Simulation summary

compound & symmetry & theory & result \\
\hline
C12H24CdCl6N4O2 & P-1, triclinic & r2SCAN+rVV10 & N 2p PDOS per atom integrated over occupied states 3.6; DOS-weighted average of E − E_VBM over occupied N 2p states -7.00 eV; H 1s PDOS per atom integrated over occupied states 0.5; DOS-weighted average of E − E_VBM over occupied H 1s states -6.26 eV; Cd 4d PDOS per atom integrated over occupied states 10; DOS-weighted average of E − E_VBM over occupied Cd 4d states -6.22 eV \\
ZrAgAuIn & F-43m, cubic & r2SCAN meta-GGA & In 5s PDOS per atom integrated over occupied states 1.2; mean energy of the filled indium 5s states measured from the Fermi level -6.91 eV; In 5p PDOS per atom integrated over occupied states 2.7; mean energy of the filled indium 5p states measured from the Fermi level -3.62 eV \\
SrCaBr4 & P2/m & r2SCAN+rVV10 & Br 4p PDOS per atom integrated over occupied states 5.7; DOS-weighted average of E − E_VBM over occupied Br 4p states -1.27 eV \\
ZnFe2(SeO3)4 & Pc, monoclinic & r2SCAN+U & O 2p PDOS per atom integrated over occupied states 5.0; DOS-weighted average of E − E_VBM over occupied O 2p states -2.93 eV \\
RuSi & Immm, orthorhombic & r2SCAN meta-GGA & Ru 4d PDOS per atom integrated over occupied states 7.5; mean energy of the filled ruthenium 4d states measured from the Fermi level -3.10 eV; Si 3p PDOS per atom integrated over occupied states 2.6; mean energy of the filled silicon 3p states measured from the Fermi level -4.92 eV \\
TlCaScBr6 & P-31c, trigonal & r2SCAN+rVV10 & Tl 6s PDOS per atom integrated over occupied states 2.0; DOS-weighted average of E − E_VBM over occupied Tl 6s states -3.36 eV; Tl 6p PDOS per atom integrated over occupied states 0.8; Sc 3d PDOS per atom integrated over occupied states 1.5; Br 4p PDOS per atom integrated over occupied states 5.5; DOS-weighted average of E − E_VBM over occupied Br 4p states -1.92 eV \\
NdZnSn & P63/mmc & r2SCAN meta-GGA & Nd 5d PDOS per atom integrated over occupied states 2.4; mean energy of the filled neodymium 5d states measured from the Fermi level -2.25 eV; Zn 3d PDOS per atom integrated over occupied states 9.9; mean energy of the filled zinc 3d states measured from the Fermi level -7.70 eV; Sn 5s PDOS per atom integrated over occupied states 1.4; mean energy of the filled tin 5s states measured from the Fermi level -7.79 eV \\
ScPd2In2 & R-3m & r2SCAN meta-GGA & In 5p PDOS per atom integrated over occupied states 2.3; mean energy of the filled indium 5p states measured from the Fermi level -3.38 eV \\
DyZnGa & P63/mmc & r2SCAN meta-GGA & Dy 5d PDOS per atom integrated over occupied states 2.3; mean energy of the filled dysprosium 5d states measured from the Fermi level -2.24 eV; Zn 3d PDOS per atom integrated over occupied states 9.9; mean energy of the filled zinc 3d states measured from the Fermi level -7.50 eV; Ga 4s PDOS per atom integrated over occupied states 1.3; mean energy of the filled gallium 4s states measured from the Fermi level -6.66 eV \\
CaPd4Al6 & P-6m2 & r2SCAN meta-GGA & Pd 4d PDOS per atom integrated over occupied states 9.4; mean energy of the filled palladium 4d states measured from the Fermi level -3.96 eV; Al 3p PDOS per atom integrated over occupied states 2.2; mean energy of the filled aluminum 3p states measured from the Fermi level -3.55 eV \\
Nd2Ir3Ge5 & Ibam & r2SCAN meta-GGA & Ge 4p PDOS per atom integrated over occupied states 2.7; mean energy of the filled germanium 4p states measured from the Fermi level -3.86 eV \\
K2ZrI2Cl4 & I4/mmm, tetragonal & r2SCAN+rVV10 & K 3p PDOS per atom integrated over occupied states 6.0; DOS-weighted average of E − E_VBM over occupied K 3p states -12.56 eV; Zr 4d PDOS per atom integrated over occupied states 2.5; I 5p PDOS per atom integrated over occupied states 5.4; DOS-weighted average of E − E_VBM over occupied I 5p states -0.90 eV; Cl 3p PDOS per atom integrated over occupied states 5.5 \\
LaNiGe2 & Cmmm & r2SCAN meta-GGA & Ge 4s PDOS per atom integrated over occupied states 1.4; mean energy of the filled germanium 4s states measured from the Fermi level -8.90 eV; Ge 4p PDOS per atom integrated over occupied states 2.8; mean energy of the filled germanium 4p states measured from the Fermi level -3.16 eV \\
hexagonal BaCoO3 & - & r2SCAN+U & Ba 5p PDOS per atom integrated over occupied states 5.9; DOS-weighted average of E − E_VBM over occupied Ba 5p states -10.97 eV; Co 3d PDOS per atom integrated over occupied states 6.9; DOS-weighted average of E − E_VBM over occupied Co 3d states -3.80 eV; O 2p PDOS per atom integrated over occupied states 5.0; DOS-weighted average of E − E_VBM over occupied O 2p states -2.66 eV \\
Ca5Pd2Au & I4/mcm & r2SCAN meta-GGA & Pd 4d PDOS per atom integrated over occupied states 9.7; mean energy of the filled palladium 4d states measured from the Fermi level -3.01 eV; Au 5d PDOS per atom integrated over occupied states 9.9; mean energy of the filled gold 5d states measured from the Fermi level -4.56 eV \\
YZnGe & P63/mmc & r2SCAN meta-GGA & Y 4d PDOS per atom integrated over occupied states 2.3; mean energy of the filled yttrium 4d states measured from the Fermi level -2.58 eV; Zn 3d PDOS per atom integrated over occupied states 9.9; mean energy of the filled zinc 3d states measured from the Fermi level -7.88 eV; Ge 4s PDOS per atom integrated over occupied states 1.4; mean energy of the filled germanium 4s states measured from the Fermi level -9.16 eV \\
LaAlTe3 & C2/m, monoclinic & r2SCAN+rVV10 & Te 5p PDOS per atom integrated over occupied states 4.5; DOS-weighted average of E − E_VBM over occupied Te 5p states -2.27 eV \\
VOTe & Pmmn, orthorhombic & r2SCAN+rVV10 & V 3d PDOS per atom integrated over occupied states 3.3; mean energy of the filled vanadium 3d states measured from the Fermi level -2.90 eV; O 2p PDOS per atom integrated over occupied states 4.9; mean energy of the filled oxygen 2p states measured from the Fermi level -5.88 eV; Te 5s PDOS per atom integrated over occupied states 1.9; mean energy of the filled tellurium 5s states measured from the Fermi level -11.48 eV \\
Tb3In5S12 & P2_1/m, monoclinic & r2SCAN meta-GGA & Tb 5d PDOS per atom integrated over occupied states 1.8; In 5s PDOS per atom integrated over occupied states 0.9; DOS-weighted average of E − E_VBM over occupied In 5s states -6.11 eV; In 5p PDOS per atom integrated over occupied states 1.5; S 3p PDOS per atom integrated over occupied states 4.7; DOS-weighted average of E − E_VBM over occupied S 3p states -2.14 eV \\
Rb4Zr6BCl18 & C2/m, monoclinic & r2SCAN+rVV10 & Rb 4p PDOS per atom integrated over occupied states 6.0; DOS-weighted average of E − E_VBM over occupied Rb 4p states -10.87 eV; Zr 4d PDOS per atom integrated over occupied states 2.7; B 2p PDOS per atom integrated over occupied states 2.6; DOS-weighted average of E − E_VBM over occupied B 2p states -2.08 eV; Cl 3p PDOS per atom integrated over occupied states 5.5 \\
Sc4Co5Al & P4/mmm, tetragonal & r2SCAN meta-GGA & Sc 3d PDOS per atom integrated over occupied states 2.0; mean energy of the filled scandium 3d states measured from the Fermi level -1.84 eV; Co 3d PDOS per atom integrated over occupied states 7.9; mean energy of the filled cobalt 3d states measured from the Fermi level -1.77 eV; Al 3p PDOS per atom integrated over occupied states 2.5; mean energy of the filled aluminum 3p states measured from the Fermi level -3.52 eV \\
Ca2Sc4As3O2 & I4/mmm, tetragonal & r2SCAN meta-GGA & Sc 3d PDOS per atom integrated over occupied states 1.7; mean energy of the filled scandium 3d states measured from the Fermi level -3.13 eV; As 4s PDOS per atom integrated over occupied states 1.6; mean energy of the filled arsenic 4s states measured from the Fermi level -11.69 eV; As 4p PDOS per atom integrated over occupied states 4.4; mean energy of the filled arsenic 4p states measured from the Fermi level -3.59 eV \\
Ag5SiO4 & Pnnm, orthorhombic & r2SCAN meta-GGA & Ag 4d PDOS per atom integrated over occupied states 9.9; DOS-weighted average of E − E_VBM over occupied Ag 4d states -2.79 eV; Si 3p PDOS per atom integrated over occupied states 0.9; DOS-weighted average of E − E_VBM over occupied Si 3p states -5.00 eV; O 2p PDOS per atom integrated over occupied states 5.1; DOS-weighted average of E − E_VBM over occupied O 2p states -3.58 eV \\
BaPbCr2O8 & C2/m, monoclinic & r2SCAN meta-GGA & Ba 5p PDOS per atom integrated over occupied states 5.9; DOS-weighted average of E − E_VBM over occupied Ba 5p states -10.49 eV; Pb 6s PDOS per atom integrated over occupied states 1.8; DOS-weighted average of E − E_VBM over occupied Pb 6s states -4.84 eV; Pb 6p PDOS per atom integrated over occupied states 0.7; DOS-weighted average of E − E_VBM over occupied Pb 6p states -3.51 eV \\
HfNiCuAl & P6_3mc, hexagonal & r2SCAN meta-GGA & Al 3p PDOS per atom integrated over occupied states 2.6; mean energy of the filled aluminum 3p states measured from the Fermi level -3.21 eV \\
Sr2AgGa2 & C2/m, monoclinic & r2SCAN meta-GGA & Ag 4d PDOS per atom integrated over occupied states 9.8; mean energy of the filled silver 4d states measured from the Fermi level -4.89 eV; Ga 4s PDOS per atom integrated over occupied states 1.5; mean energy of the filled gallium 4s states measured from the Fermi level -5.96 eV; Ga 4p PDOS per atom integrated over occupied states 2.9; mean energy of the filled gallium 4p states measured from the Fermi level -1.53 eV \\
La5Cu4P4O4Cl2 & I4/mmm, tetragonal & r2SCAN meta-GGA & P 3p PDOS per atom integrated over occupied states 3.9; mean energy of the filled phosphorus 3p states measured from the Fermi level -3.53 eV; O 2p PDOS per atom integrated over occupied states 4.7; mean energy of the filled oxygen 2p states measured from the Fermi level -3.35 eV; Cl 3p PDOS per atom integrated over occupied states 5.4; mean energy of the filled chlorine 3p states measured from the Fermi level -4.11 eV \\
TcSbO2F8 & P21/c & r2SCAN+rVV10 & O 2p PDOS per atom integrated over occupied states 4.3; DOS-weighted average of E − E_VBM over occupied O 2p states -1.89 eV; F 2p PDOS per atom integrated over occupied states 5.5; DOS-weighted average of E − E_VBM over occupied F 2p states -1.74 eV \\
Na3Ba(O2)4 & I4/mmm, tetragonal & r2SCAN meta-GGA & Ba 5p PDOS per atom integrated over occupied states 5.9; mean energy of the filled barium 5p states measured from the Fermi level -11.92 eV; O 2p PDOS per atom integrated over occupied states 4.4; mean energy of the filled oxygen 2p states measured from the Fermi level -4.28 eV \\
CdZnTeSe & I2_12_12_1, orthorhombic & r2SCAN+rVV10 & Te 5p PDOS per atom integrated over occupied states 5.1; DOS-weighted average of E − E_VBM over occupied Te 5p states -2.08 eV; Se 4p PDOS per atom integrated over occupied states 5.2; DOS-weighted average of E − E_VBM over occupied Se 4p states -2.55 eV \\
Ag3Zn7Ga & P3m1, trigonal & r2SCAN meta-GGA & Ga 4p PDOS per atom integrated over occupied states 3.4; mean energy of the filled gallium 4p states measured from the Fermi level -3.95 eV \\
TaV2Ge6 & C222, orthorhombic & r2SCAN meta-GGA & Ta 5d PDOS per atom integrated over occupied states 4.3; mean energy of the filled tantalum 5d states measured from the Fermi level -2.93 eV; V 3d PDOS per atom integrated over occupied states 4.1; mean energy of the filled vanadium 3d states measured from the Fermi level -1.84 eV; Ge 4s PDOS per atom integrated over occupied states 1.4; mean energy of the filled germanium 4s states measured from the Fermi level -8.95 eV \\